Computed values

formula, symmetry, case, theory, remark, result
Zn3Sn2O7, No. 36, "substitutional Cd on the Zn site (Cd_Zn) (site 2 of 2), 1 in 12", optB88-vdW, doubtful: it includes the strain energy of another functional's geometry, substitution energy 0.91 eV
PbClBr, No. 62, "(001) slab, 13.7 Å film", PET-OMAD-S (machine-learned potential), "doubtful: the cell, or its vacuum, may be too small for this result", surface energy 0.16 J/m2
Fe4Co3, R-3m, "(10-11) surface, 10.1 Å film", DFT-r2SCAN, -, work function 4.12 eV
ZrTa2NbN4, No. 187, "neutral missing Nb atom (v_Nb), 32-atom cell, from the pure elements", DFT-r2SCAN, -, defect formation energy 2.38 eV